Calculations on an O atom (bonded to 2 Ga and 1 Zn; 3.24 Å from the defect) at an O vacancy with one H 2.6 Å away (charge -1; as H on metal; the missing O was bonded to 3 Ga; the metals nearest to the vacant site are Ga at 1.4 Å, Ga at 1.6 Å, Ga at 2.2 Å, Ga at 3.4 Å and Zn at 3.4 Å) in amorphous Ga-Zn-O with Ga:Zn = 2:1 with LAK on r2SCAN geometries (remark: such values missed their lab check; a learned potential made the glass; metals trap two of the electrons) yield a ¹⁷O quadrupole coupling C_Q (eQV_zz/h) of 5.21 MHz.
Calculations on an O atom (bonded to 1 In and 2 Ga; 3.38 Å from the defect) at an O vacancy (charge +2; the missing O was bonded to 3 In and 1 Ga; nearest metals Ga at 1.8 Å, In at 2.1 Å, In at 2.1 Å, In at 2.6 Å and Ga at 3.8 Å) in amorphous In-Ga-O with In:Ga = 2:1 with LAK on r2SCAN geometries (remark: such values missed their lab check; a learned potential made the glass; includes a lasting rearrangement of the glass) yield a ¹⁷O quadrupole coupling C_Q (eQV_zz/h) of 4.70 MHz.
Calculations on an O atom (bonded to 3 Ga at 1.85 to 1.94 Å) in Ga2O3 in the amorphous phase (defect-free, melt-quenched sample 6) with LAK on r2SCAN geometries (remark: such values missed their lab check; a learned potential made the glass) yield a ¹⁷O quadrupole coupling C_Q (eQV_zz/h) of 4.05 MHz.
Calculations on an O atom (bonded to 2 Ga and 1 Zn; 2.78 Å from the defect) (the lower in coupling of 2 such) at interstitial H (charge +1; as a hydroxyl; nearest metals Ga at 2.3 Å, Ga at 2.4 Å, Zn at 2.5 Å, Zn at 2.9 Å and Ga at 3.1 Å) in amorphous oxide with a metal composition of In:Ga:Zn = 1:3:2 with LAK on r2SCAN geometries (remark: such values missed their lab check; a learned potential made the glass; includes a lasting rearrangement of the glass) yield a ¹⁷O quadrupole coupling C_Q (eQV_zz/h) of 5.35 MHz.
With r2SCAN meta-GGA, we obtain for an O atom (neighbours Ga at 1.75 Å (which has 4 O), Ga at 1.76 Å (4 O); 1.56 Å from the defect) at an O vacancy (charge +2; the missing O was bonded to 2 Ga; nearest metals Ga at 2.7 Å, Ga at 2.7 Å, Ga at 2.9 Å, Ga at 2.9 Å and Ga at 3.4 Å) in amorphous In-Ga-O with In:Ga = 1:5 (remark: such values missed their lab check; a learned potential made the glass; includes a lasting rearrangement of the glass) a ¹⁷O quadrupole coupling C_Q (eQV_zz/h) of 4.94 MHz and a quadrupolar asymmetry parameter ηQ of 0.59.
With r2SCAN meta-GGA, we obtain for an O atom (bonded to 2 In and 2 Zn; 3.84 Å from the defect) at interstitial H (charge -1; as a hydroxyl; nearest metals Zn at 2.2 Å, Zn at 2.4 Å, Zn at 2.5 Å, Zn at 2.5 Å and Zn at 2.6 Å) in amorphous In-Zn oxide (In:Zn = 1:3) (remark: such values missed their lab check; a learned potential made the glass; it may ionize in a larger cell; metals trap two of the electrons, and in HSE06 such forms are almost never as stable as charge +1) a ¹⁷O quadrupole coupling C_Q (eQV_zz/h) of -1.85 MHz and a quadrupolar asymmetry parameter ηQ of 0.72.
With LAK on r2SCAN geometries, we obtain for an O atom (bonded to 2 In and 1 Ga; 2.74 Å from the defect) at an O vacancy holding one H (charge +1; as H on metal; the missing O was bonded to 2 In and 2 Zn; nearest metals Zn at 1.9 Å, In at 2.0 Å, Zn at 2.3 Å, In at 2.4 Å and Ga at 3.4 Å) in amorphous InGaZnO4 quenched at 3 K/ps (remark: such values missed their lab check; a learned potential made the glass; the sign means little, as η is near 1) a ¹⁷O quadrupole coupling C_Q (eQV_zz/h) of 3.14 MHz.
Calculations on an O atom (bonded to 2 In and 1 Zn; to 2 In and 2 Zn without the defect; 3.37 Å from the defect) at an O vacancy (charge 0; the missing O was bonded to 2 In and 2 Zn; nearest metals Zn at 1.5 Å, In at 1.9 Å, In at 2.3 Å, Zn at 2.3 Å and Zn at 3.5 Å) in amorphous oxide with a metal composition of In:Ga:Zn = 3:1:1 with HSE06 on r2SCAN geometries (remark: such values missed their lab check; a learned potential made the glass; it may ionize in a larger cell; the sign means little, as η is near 1) yield a ¹⁷O quadrupole coupling C_Q (eQV_zz/h) of -3.57 MHz.